Calculated properties

formula	symmetry	system	functional	remark	result
CoAgAl2(110)	No. 225	thickness t = 6.4 Å	TASK	-	density of states within about 0.2 eV of the Fermi energy 0.477 states/eV per atom
Ta3Ga2N(001)	No. 213	thickness t = 3.5 Å	r2SCAN+rVV10	-	density of states within about 0.2 eV of the Fermi energy 0.617 states/eV per atom
Zr2AuB2(110)	No. 65	thickness t = 6.1 Å	GGA-PBEsol	-	density of states within about 0.2 eV of the Fermi energy 0.684 states/eV per atom
Nb2WMo6	C2/m	(001) surface, 9.8 Å film	GGA-PBEsol	-	density of states within about 0.2 eV of the Fermi energy 0.826 states/eV per atom
Ag5Al3(11-20)	No. 160	thickness t = 7.3 Å	GGA-PBEsol	-	density of states within about 0.2 eV of the Fermi energy 0.306 states/eV per atom
BaPdP(110)	No. 109	thickness t = 12.4 Å	rev-vdW-DF2	-	density of states within about 0.2 eV of the Fermi energy 0.551 states/eV per atom
PtNi5(110)	No. 123	thickness t = 7.3 Å	r2SCAN+rVV10	-	density of states within about 0.2 eV of the Fermi energy 1.214 states/eV per atom; electron spin polarization in an energy window around E_F -71.88 %; highest spin moment of any atom 0.948 μ_B
WCo(10-10)	No. 194	thickness t = 12.4 Å	HSE	-	density of states within about 0.2 eV of the Fermi energy 0.456 states/eV per atom
SrNiSi2	R3m	-	HSE	-	density of states within about 0.2 eV of the Fermi energy 0.230 states/eV per atom; average electron speed at the Fermi level 6.012 10⁵ m/s
Y5PtS4(100)	No. 139	thickness t = 3.9 Å	vdW-DF-cx	-	density of states within about 0.2 eV of the Fermi energy 1.317 states/eV per atom
NbIr	-	(001) slab, about 10 Å thick, with hafnium in place of the outermost niobium	GGA-PBEsol	-	density of states within about 0.2 eV of the Fermi energy 0.767 states/eV per atom
CaCu4Zn2	No. 139	-	r²SCAN	-	density of states within about 0.2 eV of the Fermi energy 0.335 states/eV per atom
LaPdIn2(001)	No. 63	thickness t = 7.5 Å	mBEEF	-	density of states within about 0.2 eV of the Fermi energy 0.798 states/eV per atom
MgCu2In(110)	No. 225	thickness t = 11.1 Å	r²SCAN	-	density of states within about 0.2 eV of the Fermi energy 0.285 states/eV per atom
BaPdSi3	I4mm	(100) surface, 8.7 Å film	HSE	doubtful	density of states within about 0.2 eV of the Fermi energy 0.300 states/eV per atom
HfNi7As2(100)	No. 139	thickness t = 5.6 Å	GGA-PBEsol	-	density of states within about 0.2 eV of the Fermi energy 0.750 states/eV per atom
Ca5Zn4Ga(110)	No. 123	thickness t = 10.2 Å	r²SCAN	-	density of states within about 0.2 eV of the Fermi energy 0.646 states/eV per atom
FeNi2	I4/mmm	(110) surface, 8.7 Å film	r2SCAN+rVV10	-	density of states within about 0.2 eV of the Fermi energy 0.726 states/eV per atom; electron spin polarization in an energy window around E_F -61.54 %; highest spin moment of any atom 3.217 μ_B
Co6Ga5Ge(010)	No. 65	thickness t = 6.0 Å	GGA-PBEsol	-	density of states within about 0.2 eV of the Fermi energy 0.876 states/eV per atom; highest spin moment of any atom 0.000 μ_B; electron spin polarization in an energy window around E_F -5.59 %
ScRh4Ga3(10-10)	No. 166	thickness t = 6.2 Å	HSE	-	density of states within about 0.2 eV of the Fermi energy 0.376 states/eV per atom
AuAg4(10-11)	No. 166	thickness t = 9.9 Å	vdW-DF-C09	-	density of states within about 0.2 eV of the Fermi energy 0.254 states/eV per atom
U2RuC2(001)	No. 139	thickness t = 12.3 Å	LDA	-	density of states within about 0.2 eV of the Fermi energy 1.620 states/eV per atom; highest spin moment of any atom 0.599 μ_B
HfCoAl2	-	(001) film, about 13 Å thick (on the ordered crystal's own axes), with Sn for the outermost Al	HSE	-	density of states within about 0.2 eV of the Fermi energy 0.474 states/eV per atom
NbCoSi(001)	No. 129	thickness t = 18.5 Å	HSE	-	density of states within about 0.2 eV of the Fermi energy 0.297 states/eV per atom